DFT results

r2SCAN meta-GGA predicts that the (112) face of Zr3As (space group No. 63) has a surface formation energy of 1.76 J/m².
r2SCAN+U+rVV10 gives the (100) face of LTO La2CuO4 a surface formation energy of 1.23 J/m².
r2SCAN meta-GGA gives the (112) face of K3RhHfSb3F24 (space group No. 25) (remark: may be polar) a surface formation energy of 0.18 J/m².
r2SCAN meta-GGA predicts that the (13-1) surface of Cu3Mg2SbO6 (space group C2/m) has a surface formation energy of 1.03 J/m².
r2SCAN meta-GGA predicts that the (201) face of NaLaTi2O6 (space group No. 65) has a surface formation energy of 1.14 J/m².
r2SCAN+rVV10 gives the (20-21) surface of K2Hg (space group P63/mmc) a surface formation energy of 0.08 J/m².
r2SCAN meta-GGA gives the (11-2) surface of Rb2Cu2ThS4 (space group C2/m) a surface formation energy of 0.41 J/m².
r2SCAN meta-GGA predicts that the (001) face of Nb7Pd4Pt12Au4 (space group No. 12) has a surface formation energy of 1.75 J/m².
r2SCAN+rVV10 predicts that the (0001) face of WTeSe (space group No. 160) has a surface formation energy of 0.21 J/m².
r2SCAN+rVV10 predicts that the (101) face of HgAuTeI (space group No. 51) has a surface formation energy of 0.31 J/m².
r2SCAN meta-GGA predicts that the (11-23) face of Mg5Rh4Hg2 (space group No. 166) has a surface formation energy of 1.32 J/m².
r2SCAN meta-GGA gives the (110) face of Ni4Al3Ge (space group No. 229) (no spin) a surface formation energy of 1.40 J/m².
r2SCAN meta-GGA predicts that the (100) surface of CuAlBPN4 (space group I-4) has a surface formation energy of 2.41 J/m².
r2SCAN meta-GGA predicts that the (010) surface of LaIr2Ga3 (space group Cmcm) has a surface formation energy of 1.14 J/m².
DFT (PBEsol) predicts that the (321) surface of La7ThTa7SiO32 (space group P1) has a surface formation energy of 1.03 J/m².
r2SCAN meta-GGA predicts that the (2-1-13) surface of TiNbMoN3 (space group R3) has a surface formation energy of 3.02 J/m².
r2SCAN meta-GGA gives the (101) face of SrCaZn2O4 (space group No. 11) a surface formation energy of 0.87 J/m².
r2SCAN meta-GGA predicts that the (023) face of Hf3N4 (space group No. 63) has a surface formation energy of 1.70 J/m².
r2SCAN meta-GGA predicts that the (20-23) face of InHf3N2 (space group No. 194) has a surface formation energy of 1.78 J/m².
r2SCAN meta-GGA gives the (20-1) face of Ba16OsW7O40 (space group No. 8) (remark: may be polar) a surface formation energy of 0.56 J/m².
r2SCAN meta-GGA predicts that the (211) face of TaPt7 (space group No. 123) has a surface formation energy of 2.16 J/m².
r2SCAN meta-GGA predicts that the (21-30) face of Ta6MoN7 (space group No. 174) has a surface formation energy of 2.98 J/m².
r2SCAN+rVV10 predicts that the (111) surface of Ba3Bi2O (space group Cmcm) has a surface formation energy of 0.51 J/m².
r2SCAN meta-GGA gives the (100) surface of K3MoF6 (space group Ia-3) a surface formation energy of 0.42 J/m².
r2SCAN meta-GGA predicts that the (010) face of FeRuIrGe (space group No. 11) has a surface formation energy of 1.83 J/m².
r2SCAN meta-GGA predicts that the (101) face of CaIrSi (space group No. 62) has a surface formation energy of 0.80 J/m².
r2SCAN meta-GGA predicts that the (10-3) face of ordered TiSe1.5S1.5 (space group No. 6) has a surface formation energy of 0.08 J/m².
r2SCAN meta-GGA gives the (12-31) surface of La3Al5SiO14 (space group P3) a surface formation energy of 1.32 J/m².
r2SCAN meta-GGA gives the (0001) face of LiSiC (space group No. 164) a surface formation energy of 0.25 J/m².
r2SCAN meta-GGA predicts that the (110) face of LiBa24Sb6I29 (space group No. 1) has a surface formation energy of 0.10 J/m².
r2SCAN meta-GGA gives the (10-11) face of MgTa36Si17C18 (space group No. 187) a surface formation energy of 2.31 J/m².
r2SCAN meta-GGA gives the (110) face of TlLu7Ge4O20 (space group No. 2) a surface formation energy of 1.04 J/m².